DFT results

GeSi₂N₄ [Pm, #6], -1.2% biaxial strain in the (100) plane by GFN1-xTB (tight binding) -> hole effective mass m_h* harmonically averaged over directions 2.053 mₑ, energy relative to the unstrained structure 3.184 meV per atom, average in-plane stress (σ_xx + σ_yy)/2 (tensile > 0) -3.641 GPa
Ga₅AlP₅As [Cm, #8], +1% biaxial strain in the (001) plane by vdW-DF2 -> hole effective mass m_h* harmonically averaged over directions 0.236 mₑ
BaTiO₂S [Pm, #6], -2.4% uniaxial strain along [010], other dimensions held by r²SCAN -> hole effective mass m_h* harmonically averaged over directions 0.679 mₑ
Sr₃HfF₁₀ [Pmmm, #47] by AM05 (remark: doubtful) -> hole effective mass m_h* harmonically averaged over directions 2.748 mₑ
W2MoO9 [Cmmm], +2% uniaxial strain along [010], other dimensions held by GGA-PBEsol (remark: doubtful: the gap is so narrow that the bands may be inverted) -> hole effective mass m_h* harmonically averaged over directions 1.859 mₑ
ordered Ge₀.₀₆₂₅Si₀.₉₃₇₅ [Amm2, #38], -0.8% biaxial strain in the (010) plane by GGA-PBEsol -> hole effective mass m_h* harmonically averaged over directions 0.214 mₑ, energy relative to the unstrained structure 1.644 meV per atom, average in-plane stress (σ_xx + σ_yy)/2 (tensile > 0) -1.633 GPa
paraelectric hexagonal YGaO₃ by DFT-LDA -> hole effective mass m_h* harmonically averaged over directions 1.157 mₑ
rock-salt CsF [Fm-3m] by r²SCAN -> hole effective mass m_h* harmonically averaged over directions 1.964 mₑ
Ge₂SbScTe₅ [P3m1, #156], +1% uniaxial strain along [1-100] by GLLB-SC -> hole effective mass m_h* harmonically averaged over directions 0.129 mₑ
zircon-type LuVO4 [I41/amd], +3% uniaxial strain along [001] by GGA-PBE -> hole effective mass m_h* harmonically averaged over directions 4.367 mₑ, energy relative to the unstrained structure 7.977 meV per atom, uniaxial stress σ (positive in tension) 6.236 GPa
CsTlAs₂F₁₂ [P1̄, #2], -2.4% biaxial strain in the (001) plane by GGA-PBE (remark: doubtful) -> hole effective mass m_h* harmonically averaged over directions 7.468 mₑ
La₄Y₂O₉ [C2/m, #12], +3% biaxial strain in the (001) plane, other dimensions held by LAK -> hole effective mass m_h* harmonically averaged over directions 1.726 mₑ
ordered Sn₀.₂₅Si₀.₇₅O₂ [Cmmm, #65], +2% biaxial strain in the (001) plane by GGA-PBE -> hole effective mass m_h* harmonically averaged over directions 1.485 mₑ, energy relative to the unstrained structure 7.844 meV per atom, average in-plane stress (σ_xx + σ_yy)/2 (tensile > 0) 6.832 GPa
AlYO₃ [P3m1, #156] by GGA-PBE -> hole effective mass m_h* harmonically averaged over directions 1.377 mₑ, arithmetic mean of the Voigt and Reuss shear moduli 42.33 GPa, isotropic Young's modulus in the Voigt–Reuss–Hill (VRH) scheme 106.9 GPa, second-order elastic constant C11 254.2 GPa, second-order elastic constant C12 97.43 GPa
ZnCd2Se2Te [P3m1] by GLLB-SC -> hole effective mass m_h* harmonically averaged over directions 0.218 mₑ
ZnAl₂O₄ spinel, +1.2% biaxial strain in the (001) plane by r²SCAN (remark: doubtful) -> hole effective mass m_h* harmonically averaged over directions 0.943 mₑ
MoCrO₆ [Amm2, #38] by GGA-PBEsol -> hole effective mass m_h* harmonically averaged over directions 1.493 mₑ
Tl12NFBr8 [P4/m], +3% shear strain between [001] and [100] by GGA-PBE -> hole effective mass m_h* harmonically averaged over directions 0.454 mₑ, energy relative to the unstrained structure 0.601 meV per atom, tangential stress 0.172 GPa
ordered W₀.₂₅Mo₀.₇₅Te₂ [Pmm2, #25] by rev-vdW-DF2 (remark: doubtful) -> hole effective mass m_h* harmonically averaged over directions 1.507 mₑ
Zr2N2S [P-3m1], -2.4% biaxial strain in the (11-20) plane by GGA-PBEsol -> hole effective mass m_h* harmonically averaged over directions 0.408 mₑ, energy relative to the unstrained structure 14.40 meV per atom, average in-plane stress (σ_xx + σ_yy)/2 (tensile > 0) -6.693 GPa
Pb₂CaI₆ [P3m1, #156] by DFT-LDA -> hole effective mass m_h* harmonically averaged over directions 0.690 mₑ
CdHg₂ZnTe₄ [Pmm2, #25] by r²SCAN -> hole effective mass m_h* harmonically averaged over directions 0.090 mₑ
Cd₂MnSeTe₂ [Imm2, #44], -3% biaxial strain in the (001) plane by GGA-PBEsol (remark: doubtful: the gap is so narrow that the bands may be inverted) -> hole effective mass m_h* harmonically averaged over directions 0.091 mₑ
InGaS₃ [R3̄, #148] by GGA-PBE (remark: doubtful: the gap is so narrow that the bands may be inverted) -> hole effective mass m_h* harmonically averaged over directions 0.643 mₑ